We ran harmonic transition-state theory on rev-vdW-DF2 on CN* dissociation to C* and N* on the Co/Si termination of CoSi(100) (remark: this method missed its lab check on barriers; the surface itself rearranges) and found that its base-10 logarithm of the per-site reverse rate constant in s⁻¹ at 300 °C and unit coverages is 2.7.

When cyclo[C(C(CH)(CH3))CHCHC(CH3)CHCH]* on Ru(0001) is calculated with rev-vdW-DF2, the nearest surface Ru distance from adsorbate C is 2.06 Å and the longest C-C bond length in the adsorbate is 1.51 Å.

We ran transition-state theory on rev-vdW-DF2//r2SCAN+rVV10 on the reaction C2H5* → H* + C2H4(g) (β-hydride elimination; the group's β H atom goes to the Si atom that bore the alkyl) at two neighbouring atoms of a step's edge (Si-C2H5 and Si-H) on otherwise H-covered 4H-SiC(000-1) with bilayer steps (2.62 nm² cell) (remark: not checked against measurements) and found that its log10 of the rate constant in s⁻¹ at 1100 °C is 2.3, its log10 of the rate constant in s⁻¹ at 1350 °C is 4.0 and its log10 of the rate constant in s⁻¹ at 1600 °C is 5.3.

We ran r2SCAN+rVV10 on MeOH adsorbed on fluorinated bixbyite In2O3(111), with 3.4 bridging F per nm² (not dissociated, surface concentration 0.56E14 cm-2) (remark: not checked against measurements) and found that its adsorption energy, negative when adsorption is favourable is -1.33 eV.

When the cleavage of the silicon–chlorine bond by aqueous F⁻ on a halogen-etched silicon surface modeled as a Si(SiH3)3–Cl cluster (3 additional explicit water molecules, 1 M etchant, associative mechanism) is calculated with PBE0-D3(BJ)/SMD//B3LYP-D4 (remark: this method missed its lab check; no saddle was found, so a constrained structure stands in for it; in ωB97M-V/SMD it lies below a neighboring minimum, so is no barrier from that side), the free energy of the Si–F bond-forming transition state TS1 relative to the isolated reactants at 25 °C is 34.9 kJ mol⁻¹.

When the gas-phase reaction Ti(NMe2)4 + NH3 → Ti(NH2)(NMe2)3 + HNMe2 is calculated with ωB97M(2)//PBE0-D3(BJ) (remark: not checked against measurements), the ΔH_298K for the reaction is 14.4 kJ mol⁻¹.

We ran PBEsol ΔSCF on r2SCAN+rVV10 geometries on a surface Al atom (bonded to 5 O; 1.5 Å below the adsorbate-free surface's top heavy atom) beside intact adsorbed hexafluoroacetylacetone (enol) on clean (0001) face of Al2O3 in the alpha phase (adsorbed at an areal density of 0.73/nm²) (remark: its lab check passed, but had no case like this; its calibration, in a metal, may not carry over; at best metastable, as a reacted form is lower; a bond of the surface opens) and found that its Al 2p3/2 BE (vs. E_vac of the adsorbate-free surface, one-point calibration to experiment) is 78.77 eV.

We ran DFT (PBEsol) on wz-GaN with Sc on 41.7% of all cation sites, ordered into alternate cation layers along c (relaxed lattice, Ga28Sc20N48 simulation cell) (remark: the same calculation in r2SCAN+rVV10 missed its lab check) and found that its εxx^∞ (x ⊥ c) is 6.52 and its high-frequency dielectric constant parallel to the c axis is 6.45.

When interstitial manganese (Mn_i) in c-silicon (charge 0, spin 3/2, about C3v symmetry, nucleus: Mn with 10 Si at 2.42 to 2.79 Å, part of the defect and with the most spin) is calculated with r2SCAN on HSE06 geometries (remark: not checked against measurements), the ⁵⁵Mn quadrupole coupling constant CQ is 21.1 MHz.

We ran ωB97X-D3(BJ) on gaseous BH3⁺ (doublet, cation of: borane) and found that its zero-point energy correction is 0.586 eV.

When one NH3 molecule in amorphous phosphosilicate with a 1:8 phosphorus-to-silicon atom ratio (represented by Si32P4O74) (bottleneck geometry for a single cell: centre to nearest atom of the empty glass 2.44 Å, ring composition 7 Si and 7 O, shortest guest–glass separation H···O 2.03 Å) is calculated with PBE0-D3(BJ) on r2SCAN+rVV10 geometries (remark: not checked against measurements; the glass is a bond-switching model), the Ea for permeation (highest transition state on the easiest route through the glass vs. the free gas) is 0.17 eV and the diffusion barrier (highest point on the lowest-barrier path through the glass, relative to the lowest-energy site) is 0.95 eV.

When an inhibitor layer of ethanol (bound by EtOH + OH* → C2H5O* + H2O) on Cu2O(100) with 5.6 bridging OH per nm² (a model of copper's native oxide) (1.43 nm² cell) is calculated with optB88-vdW//r2SCAN+rVV10 (remark: r2SCAN+rVV10 missed its lab check on layers' densities and losses), the differential reaction energy per molecule between coverages of 0 and 0.7 nm⁻² is -0.21 eV, the differential reaction energy per molecule between coverages of 0.7 and 1.4 nm⁻² is -0.25 eV, the differential reaction energy per molecule between coverages of 1.4 and 2.1 nm⁻² is -0.24 eV, the differential reaction energy per molecule between coverages of 2.1 and 2.8 nm⁻² is -0.29 eV, the differential reaction energy per molecule between coverages of 2.8 and 3.5 nm⁻² is -0.21 eV and the differential reaction energy per molecule between coverages of 3.5 and 4.2 nm⁻² is -0.26 eV.

When gaseous Ru(CO)2(CNMe)⁻ (doublet, anion of: dicarbonyl(methyl isocyanide)ruthenium) is calculated with ωB97X-D3(BJ), the highest Hirshfeld spin density on any one CO ligand is 0.16 and the Hirshfeld spin population on the methyl isocyanide ligand is 0.10.

When a surface Al atom (bonded to 3 N, and to O of the adsorbate; level with the adsorbate-free surface's top heavy atom) beside intact adsorbed CO2 on bare AlN(10-10) (coverage 1.08 per nm²) is calculated with r2SCAN+rVV10, the length of the shortest aluminum–nitrogen bond is 1.86 Å, the Al-N bond length (max) is 1.90 Å and the aluminum–oxygen bond distance to the adsorbate is 1.98 Å.

We ran ωB97M-V/SMD//B3LYP-D4 with no outer waters on [MnF(H2O)5]⁺(aq) (high-spin octahedral, S = 5/2) and found that its ε_HOMO is -9.147 eV, its LUMO level (possibly a diffuse orbital) is 0.432 eV, its solvation energy from a continuum solvent model is -385.7 kJ mol⁻¹ and its dipole moment (origin at the center of mass) is 11.99 D.

We ran r2SCAN+rVV10 on the reaction P-O + NH3 → P-NH2 + H-O of one molecule with one P-O bond in borophosphosilicate glass (Si28B6P4O75, B:P:Si = 3:2:14) (one 1.56 Å bond chosen for a low-energy saddle point, first coordination shell 4 O around the attacked P and 1 B + 1 P around the leaving O, whose bond angle is 110°) (remark: not checked against measurements; the glass is a bond-switching model; other bonds change too; includes a lasting rearrangement of the glass) and found that its energy of the pre-reaction complex relative to the gas-phase molecule and the bare glass is -0.27 eV.

We ran LAK + Landauer transport on O_i at the 52.2° Σ75 (3 -4 0)/(2 -11 10) asymmetric GB in NiAl (CsCl type) (site at rank 73 of 141 in descending stability according to a machine-learned interatomic potential, solute atoms per area 0.81 nm⁻²) (remark: the same calculation in r2SCAN missed its lab check on pure metals' clean boundaries; it moved off that site as it relaxed; may depend on the cell's size; may not be converged) and found that its excess specific resistance relative to the clean boundary is 0.093 fΩ m², its area-specific resistance is 0.871 fΩ m², its mean probability of electron backscattering into the (3 -4 0) grain for incidence from that grain is 47.0 %, its mean probability of electron backscattering into the (2 -11 10) grain for incidence from that grain is 47.6 % and its area-normalised Landauer conductance, G/A is 0.5429 ×10¹⁵ S/m².

We ran HISS on H-decorated O vacancy near the interface of amorphous HfO2 on amorphous SiO2 (1.2 Å into the a-HfO2 from interface 1) (remark: one site in one model; includes a wider rearrangement of the stack; its rebonding leaves an atom further out short of a bond; its depth differs with its charge; not checked against measurements) and found that its dissociation energy for release of a free H atom, EF = E_CBM of a-HfO2 is 3.85 eV.

We ran r2SCAN+rVV10 on a Pca2_1 HfO2 (100) slab in vacuum (6 cation layers) (polar c axis, coverage of 1 NH3 per 25 Å² on each face) (remark: not checked against measurements) and found that its γ_surf (mean of both faces, relative to the crystal and free NH3 at 0 K) is 1.10 J/m^2, its energy with respect to the bulk monoclinic (P21/c) phase and isolated NH3 at 0 K is 332.8 meV per cation, its energy of the uncleaved crystal above the bulk monoclinic phase (space group P21/c) is 44.8 meV per cation and its mean NH3 uptake energy per molecule, relative to the adsorbate-free film (negative if downhill) is -1.404 eV.

When magnesium-doped wurtzite ZnO (66.7% of cation sites) (stress-free, single Mg32Zn16O48 special quasirandom structure, collective polarization reversal through the hexagonal-BN-like intermediate) is calculated with DFT (PBEsol), the c-axis spontaneous polarization, half the polarization change on switching is 78.2 μC/cm2.

When the reaction O-H* + Si(nPr)Cl3 → O-Si(nPr)Cl2* + HCl (Si(nPr)Cl3 = trichloro(propyl)silane) on a-SiO2 slab with 4.1 surface OH per nm² (10 Pa gas pressure, 1.45 nm² cell) is calculated with transition-state theory on rev-vdW-DF2//r2SCAN+rVV10 (remark: not checked against measurements; one patch of a glass that a learned potential made; the slab has a lower form), the Arrhenius-form activation energy for release of the gaseous product from the surface at 250 °C is 0.38 eV and the log10 k_des (k_des in s⁻¹) for the gaseous product at 250 °C is 11.5.

We ran PBEsol + Kubo-Greenwood on randomly distributed Ti vacancies in orthorhombic titanium disilicide (TiSi2) [Fddd] (concentration 36% on the titanium sublattice, 11.9 per 100 sites overall, frozen ions, orientationally averaged) (remark: not checked against measurements) and found that its residual (zero-temperature) resistivity is 129 μΩ-cm and its concentration-normalised residual resistivity of the defects is 11 μΩ cm per % of sites.

When the reaction HfCl4 → HfCl3* + Cl* at a full inhibitor layer of trimethylamine (bound by NMe3 → C3H8N* + ½ H2; 3.4 per nm²) on bare W(110) (1.48 nm² cell, gas at 10 Pa) is calculated with transition-state theory on r2SCAN+rVV10 (remark: not checked against measurements; from a constrained structure, not a true saddle; the inhibitors move aside, over an unknown barrier; the top may be a constrained point on the way into the layer; with estimated vibrations), the Arrhenius activation energy Ea with the adsorbed state as initial state, T = 250 °C is 0.26 eV, the lg(A/s⁻¹) for the forward reaction of the adsorbed reactant, T = 250 °C is 12.1, the log10 of the rate constant from the adsorbed state in s⁻¹ at 250 °C is 9.7, the log kb (base 10, backward reaction, s⁻¹) at 250 °C is 5.5 and the log10 of the site-normalized forward reaction rate in s⁻¹ at 250 °C, treating the reaction as irreversible is 1.2.

We ran DFT (r2SCAN) on orthorhombic nickel monosilicide (NiSi) [Pmmn] (a < b setting) (remark: not checked against measurements) and found that its (ħω_p,a)² is 24.5 eV², its squared Drude plasma frequency (ħω_p)² along b is 23.2 eV² and its square of the intraband plasma energy along the c axis is 29.9 eV².